Computed values

With DFT-PBEsol, we obtain for Zr replacing La in Fe1 La1 in R-3m, rhombohedral (1/14 substitution) a density of states within about 0.4 eV of the Fermi level of 1.210 states/eV per atom, a spin polarisation near the Fermi level of -7.10 %, a net spin moment of the cell of 15.37 μB and a largest spin moment on one atom of 1.173 μB.
With DFT (LDA), we obtain for a neutral vanadium-on-Al antisite defect in D03-type V3Al (simulation box of 32 atoms) (remark: doubtful: the average over energy may be far from the value at the Fermi level itself, and can even change the other way) a density of states within about 0.4 eV of the Fermi level of 1.161 states/eV per atom.
With DFT-HSE06, we obtain for Na replacing Si in α-Ti3C2Si (1/8 substitution) a density of states within about 0.4 eV of the Fermi level of 0.290 states/eV per atom.
Calculations on delta′-Ti2N in I41/amd with SCAN+rVV10 yield a density of states within about 0.4 eV of the Fermi level of 0.451 states/eV per atom.
Calculations on Li replacing Ti (12-fold site) in Se4 Ti5 in I4/m, tetragonal (4% Li-doped) with GAM yield a density of states within about 0.4 eV of the Fermi level of 0.727 states/eV per atom.
Calculations on Ag replacing Ni (site 1 of 2) in Al6 Cu3 Ni2 Pt1 in P4mm, tetragonal (1/8 substitution) with HISS yield a density of states within about 0.4 eV of the Fermi level of 0.167 states/eV per atom.
Calculations on a neutral H interstitial in Ba1 Rh2 Zn1 in R3m, rhombohedral (simulation box of 32 atoms) with DFT-PBEsol yield a density of states within about 0.4 eV of the Fermi level of 0.785 states/eV per atom.
Calculations on a neutral Ni-on-S antisite (next to 3 Co and 1 Ni) in Co5NiS8 in I-4m2 (28-atom cell) with DFT-r2SCAN yield a density of states within about 0.4 eV of the Fermi level of 0.727 states/eV per atom.
Calculations on a neutral vacant As site (site 1 of 2) in As2 S1 Sc4 Se1 in P2/m, monoclinic (simulation box of 32 atoms) with DFT-r2SCAN yield a density of states within about 0.4 eV of the Fermi level of 0.442 states/eV per atom.
Calculations on Au3 Zn1 in R-3m, rhombohedral with DFT-r2SCAN yield a density of states within about 0.4 eV of the Fermi level of 0.261 states/eV per atom.
Calculations on a neutral vacant Ni site (site 2 of 3) in Ni7 Ti1 in P-6m2, hexagonal (simulation box of 24 atoms) with GAM yield a density of states within about 0.4 eV of the Fermi level of 1.241 states/eV per atom, a spin polarisation near the Fermi level of -43.53 %, a net spin moment of the cell of 5.027 μB and a largest spin moment on one atom of 0.582 μB.
With DFT-HSE06, we obtain for Pb replacing In in Ag1 In3 Rh2 Y3 in P-62m, hexagonal (16.7% Pb-doped) a density of states within about 0.4 eV of the Fermi level of 0.443 states/eV per atom.
With DFT-r2SCAN, we obtain for Sr3Pt4Zn4 in I-43m a density of states within about 0.4 eV of the Fermi level of 0.354 states/eV per atom.
Calculations on gadolinium(III) hydride in P-3c1, trigonal with SOGGA yield a density of states within about 0.4 eV of the Fermi level of 0.024 states/eV per atom and a largest spin moment on one atom of 6.804 μB.
With DFT-HSE06, we obtain for a neutral O interstitial in C2 Ge6 Si7 Sn1 in Imm2, orthorhombic (simulation box of 32 atoms) a density of states within about 0.4 eV of the Fermi level of 0.113 states/eV per atom.
Calculations on Zr replacing Hf (site 2 of 3) in C5 Hf6 in R-3m, rhombohedral (1/18 substitution) with DFT-HSE06 yield a density of states within about 0.4 eV of the Fermi level of 0.359 states/eV per atom.
With DFT-HSE06, we obtain for Mg replacing Ru in CsCl-type TiRu (1/16 substitution) a density of states within about 0.4 eV of the Fermi level of 0.185 states/eV per atom.
With OFR2, we obtain for a neutral B interstitial in Ca1 Pt2 in P63/mmc, hexagonal (simulation box of 36 atoms) a density of states within about 0.4 eV of the Fermi level of 0.519 states/eV per atom.
With HSEsol, we obtain for a neutral N interstitial in Y5Rh2Pd in Fmmm (32-atom cell) a density of states within about 0.4 eV of the Fermi level of 0.609 states/eV per atom.
With MS1, we obtain for B substituting for N (next to 4 Ti and 2 Zr) in ZrTi3N4 in I4/mmm (1 in 16) a density of states within about 0.4 eV of the Fermi level of 0.375 states/eV per atom.
Calculations on N6 Nb1 Ti4 Zr1 in P3m1, trigonal with optB88-vdW yield a density of states within about 0.4 eV of the Fermi level of 0.429 states/eV per atom.
Calculations on Ag1 Cs1 Np1 S3 in Cmcm, orthorhombic with DFT-r2SCAN yield a density of states within about 0.4 eV of the Fermi level of 0.058 states/eV per atom, a spin polarisation near the Fermi level of 97.98 % and a largest spin moment on one atom of 3.002 μB.
Calculations on Se replacing S (site 2 of 3) in Ge1 S5 Sc5 in C2/m, monoclinic (1/20 substitution) with BEEF-vdW yield a density of states within about 0.4 eV of the Fermi level of 0.242 states/eV per atom.
Calculations on Al replacing Ga in Ca1 Ga2 Pd1 Pt1 in I-4m2, tetragonal (1/10 substitution) with WC yield a density of states within about 0.4 eV of the Fermi level of 0.497 states/eV per atom.
With DFT-r2SCAN, we obtain for Ir1 La2 Ni1 Ru2 in C2/m, monoclinic a density of states within about 0.4 eV of the Fermi level of 0.782 states/eV per atom and an energy of mixing from La2Ru3Ni and La2Ir3Ni in the R-3m structure of -3.823 meV/atom.
With r²SCAN+D3(BJ)-ATM, we obtain for Ta1 W8 in I4/mmm, tetragonal (remark: doubtful) a density of states within about 0.4 eV of the Fermi level of 0.414 states/eV per atom.
With MS-B86bl, we obtain for Ti2TaNi2Al5 in P4/mbm a density of states within about 0.4 eV of the Fermi level of 0.613 states/eV per atom.
With DFT-HSE06, we obtain for Cd replacing Al in Al1 Ca1 Cu2 S4 in I-42m, tetragonal (1/4 substitution) a density of states within about 0.4 eV of the Fermi level of 0.277 states/eV per atom.
With BEEF-vdW, we obtain for Sb1 Sr4 Te3 in Pm-3m, cubic a density of states within about 0.4 eV of the Fermi level of 0.565 states/eV per atom.
With DFT-HSE06, we obtain for a neutral Rh-on-Co antisite defect in Co1 Rh1 Si2 Sr1 in I-4m2, tetragonal (simulation box of 25 atoms) a density of states within about 0.4 eV of the Fermi level of 0.237 states/eV per atom.
Calculations on La4RhIn in C2/c with r²SCAN+SOC yield a density of states within about 0.4 eV of the Fermi level of 0.946 states/eV per atom.
With optB88-vdW, we obtain for Mn replacing Co (site 2 of 2) in Al4 Co2 Cu1 Ni1 in Pmm2, orthorhombic (1/8 substitution) a density of states within about 0.4 eV of the Fermi level of 0.467 states/eV per atom.